Simulation summary

- OH-terminated amorphous Al2O3 (7.2 OH nm⁻²), surface O atom (bonded to Al, and to Si of the adsorbate; accepting an H bond from O; 0.4 Å below the adsorbate-free surface's top heavy atom) beside reacted SiMeCl3 (split into CH3Cl2Si (on O) and Cl (with no bond to the surface)), adsorbate coverage of 0.90 per nm²: PBEsol ΔSCF on r²SCAN+rVV10 geometries (remark: its lab check passed, but had no case like this; one small patch, and a learned potential made the glass; the surface is metastable, as it has a lower form; other products may be lower) core-level O 1s binding energy (from the vacuum level of the adsorbate-free surface, calibrated to one measured line) 536.69 eV, core-level O 1s binding-energy shift (relative to the substrate's own line) 0.65 eV
- hydroxylated rutile SnO2(110), with 4.7 terminal OH and 4.7 bridging OH per nm², surface O atom (bonded to H and Sn; accepting an H bond from O; level with the surface's top heavy atom; one of 6 alike): HSE06 ΔSCF on r²SCAN+rVV10 geometries (remark: its lab check passed, but had no case like this) core-level O 1s binding energy (from the vacuum level, calibrated to one measured line) 536.67 eV, core-level O 1s binding-energy shift (relative to the substrate's own line) 0.64 eV
- OH-covered 4H-SiC (0001) face (one OH per topmost silicon atom), O atom (bonded to C and Hf; accepting an H bond from O; one of 4 alike) of intact adsorbed Hf(OMe)4, adsorbate coverage of 1.02 per nm²: r²SCAN ΔSCF on r²SCAN+rVV10 geometries (remark: its lab check passed, but had no case like this; an idealized termination) core-level O 1s binding energy (from the vacuum level of the adsorbate-free surface, calibrated to one measured line) 535.60 eV
- hydroxylated wurtzite ZnO(0001) surface with 5.6 OH per nm² in bridge sites, surface O atom (bonded to 3 Zn, and to Zn of the adsorbate; 0.1 Å below the adsorbate-free surface's top heavy atom) beside the adsorbed product of the step O-ZnEt* + O3 → O-Zn(OOOEt)* (earlier: ZnEt2 binds at O-H and loses Et as C2H6), adsorbate coverage of 0.92 per nm²: r²SCAN ΔSCF on r²SCAN+rVV10 geometries (remark: its lab check passed, but had no case like this; the slab has an unscreened polarization field; the slab's own field lowers the top's lines by roughly 0.2 eV against the substrate's; the product may have lower forms) core-level O 1s binding energy (from the vacuum level of the adsorbate-free surface, calibrated to one measured line) 532.78 eV, core-level O 1s binding-energy shift (relative to the substrate's own line) -0.50 eV, initial-state part of the O 1s shift (relative to the substrate's own line) -0.47 eV
- hydroxylated monoclinic ZrO2(-111), with 4.5 bridging OH per nm², surface O atom (bonded to 2 Zr, and to Si of the adsorbate; 0.3 Å below the adsorbate-free surface's top heavy atom) beside the adsorbed product of the step O-H* + SiH2(NEt2)2 → O-SiH2(NEt2)* + HNEt2, coverage 0.75 per nm²: HSE06 ΔSCF on r²SCAN+rVV10 geometries (remark: its lab check passed, but had no case like this; the product may have lower forms) core-level O 1s binding energy (from the vacuum level of the adsorbate-free surface, calibrated to one measured line) 535.60 eV, core-level O 1s binding-energy shift (relative to the substrate's own line) 0.97 eV
- amorphous HfO2 between TaN(001) electrodes, O atom (bonded to 4 Hf at 2.12 to 2.29 Å; 4.1 Å into the amorphous HfO2 from the electrode's outer plane) in a stack: LAK ΔSCF on r²SCAN geometries (remark: atoms' shifts narrowly missed their lab check; one small model of the interface; the oxide's binding energies are probably too high) core-level O 1s binding energy (from the Fermi level, calibrated to one measured line) 531.67 eV
- hydroxyl-covered monoclinic HfO2(-111) with OH densities of 2.3 nm⁻² (terminal) and 2.3 nm⁻² (bridging), surface O atom (bonded to 2 Hf, and to Hf of the adsorbate; 0.7 Å below the adsorbate-free surface's top heavy atom) beside the adsorbed product of the step O-H* + O-Hf(OMe)3* → (O)2Hf(OMe)2* + MeOH (earlier: Hf(OMe)4 monomer binds at O-H and loses OMe as MeOH), adsorbate coverage of 0.76 per nm²: r²SCAN ΔSCF on r²SCAN+rVV10 geometries (remark: its lab check passed, but had no case like this; the product may have lower forms) core-level O 1s binding energy (from the vacuum level of the adsorbate-free surface, calibrated to one measured line) 535.23 eV, core-level O 1s binding-energy shift (relative to the substrate's own line) 0.02 eV, initial-state part of the O 1s shift (relative to the substrate's own line) -0.12 eV, final-state (screening) part of the O 1s shift (relative to the substrate's own line) 0.14 eV
- dehydrated a-SiO2 surface carrying free OH groups (1.4 per nm²) alongside strained, exposed Si atoms, surface O atom (bonded to Si, and to Al of the adsorbate; 1.8 Å below the adsorbate-free surface's top heavy atom) beside reacted AlMe2(OiPr) (inserted into a surface Si-O bond), adsorbate coverage of 0.69 per nm²: PBEsol ΔSCF on r²SCAN+rVV10 geometries (remark: its lab check passed, but had no case like this; one small patch, and a learned potential made the glass; the surface is metastable, as it has a lower form; other products may be lower) core-level O 1s binding energy (from the vacuum level of the adsorbate-free surface, calibrated to one measured line) 536.72 eV, core-level O 1s binding-energy shift (relative to the substrate's own line) -1.46 eV
- clean, distorted cubic TaN(100) surface, O atom (in C2H3O; bonded to C, and to Ta of the surface) of reacted acetic acid (split into C2H3O (on Ta) and OH (on Ta)), adsorbate coverage of 0.65 per nm²: r²SCAN ΔSCF on r²SCAN+rVV10 geometries (remark: its lab check passed, but had no case like this; the thin slab distorts; the surface is metastable, as it has a lower form; the slab is probably too thin, so it may be 0.4 eV off; other products may be lower) core-level O 1s binding energy (from the Fermi level, calibrated to one measured line) 531.53 eV
- gaseous dimanganese decacarbonyl (Mn2(CO)10), O atom (bonded to C; one of 10 alike), free molecule: RPBE ΔSCF on r²SCAN+rVV10 geometries (remark: its lab check passed, but lacked some of these elements) core-level O 1s binding energy (from the vacuum level, calibrated to one measured line) 539.63 eV, core-level O 1s binding-energy shift (relative to O bonded to 2 H in gaseous H2O) -0.27 eV
- bare (100)-oriented silicon surface with asymmetric dimers in a primitive (2×2) pattern, O atom (bonded to C and Si, and to Si of the surface) of intact adsorbed SiMe3(OMe), adsorbate coverage of 0.85 per nm²: HSE06 ΔSCF on r²SCAN+rVV10 geometries (remark: its lab check passed, but had no case like this; at best metastable, as a reacted form is lower) core-level O 1s binding energy (from the vacuum level of the adsorbate-free surface, calibrated to one measured line) 538.88 eV
- OH-terminated amorphous InGaZnO4 (6.9 OH nm⁻²), O atom (in HMoO3; bonded to Mo; accepting an H bond from O) of the adsorbed product of the step O-MoO2Cl* + H2O → O-MoO2(OH)* + HCl (earlier: MoO2Cl2 binds at O-H and loses Cl as HCl), adsorbate coverage of 0.86 per nm²: HSE06 ΔSCF on r²SCAN+rVV10 geometries (remark: its lab check passed, but had no case like this; one small patch, and a learned potential made the glass; the surface is metastable, as it has a lower form; the product may have lower forms) core-level O 1s binding energy (from the vacuum level of the adsorbate-free surface, calibrated to one measured line) 536.18 eV, core-level O 1s binding-energy shift (relative to the substrate's own line) 1.64 eV